monolayer h-BN on Ti2CCl2
functional: r2SCAN+rVV10
unrelaxed W_sep: 0.269 J/m²
interlayer spacing at the contact: 3.347 Å
contact work function: 4.627 eV
ΔE_vac on adding the sheet: -0.036 eV

ML SnS2 in contact with Nb(100)
functional: r2SCAN+rVV10 with HSE06 band edges
remark: the sheet didn't stay whole; this method failed a lab check: a barrier's change between two contacts, against spectra
n-type Schottky barrier height: 0.311 eV
p-type Schottky barrier height: 2.153 eV

ZrOS(100)/Sr3Sn2O7(100) interface
functional: r2SCAN+rVV10 with HSE06 band edges
ΔEv (ZrOS relative to Sr3Sn2O7): 1.35 eV
ΔEc (ZrOS relative to Sr3Sn2O7): 0.70 eV

CsH(100)/BaTiF6(11-20) interface
functional: r2SCAN+rVV10 with HSE06 band edges
ΔEv (CsH relative to BaTiF6): 5.80 eV
ΔEc (CsH relative to BaTiF6): 2.39 eV